Computed values

## HfZrSe4 (space group P2/m)
vdW-DF-C09 results
remark: doubtful: it includes the strain energy of another functional's geometry
ΔE_f: -1.41 eV/atom

## monoclinic Hf₂Zr₂S₅Se₃ (space group Pm), [100], [010] shear strain component = +3%
HSE06+D3(BJ) results
theoretical min. direct gap: 1.279 eV

## orthorhombic SrAuIn (space group Pnma), +2.25% (001) biaxial strain, out-of-plane dimension fixed
HSE06 results
DOS near E_F (about ±0.4 eV): 0.410 states/eV per atom
ΔE vs. the undeformed cell: 8.473 meV per atom
average in-plane normal stress (+ tensile, − compressive): 2.165 GPa

## NpB2C (space group R-3m)
MVS results
net magnetic moment μ: 0.84 μB per atom

## C3H6N8 (space group P-1), at 1.5 GPa
HSE06+D3(BJ) results
theoretical min. direct gap: 5.264 eV

## CaMnAsH (space group P4/nmm), at 10 GPa
GGA-PBEsol results
net magnetic moment μ: 0.40 μB per atom

## Pb3SnS4 (space group Cmmm)
HSE06 results
atomic volume: 26.1 Å³/atom

## orthorhombic MoW₃NiSi₇ (space group Pmm2)
r²SCAN results
crystallographic density D_x: 8.128 g/cc
average nearest-neighbor distance: 2.434 Å
cell length a: 3.421 Å
b-axis lattice constant: 8.371 Å
lattice parameter c: 6.440 Å
mean W-site bond distance (CN = 8): 2.558 Å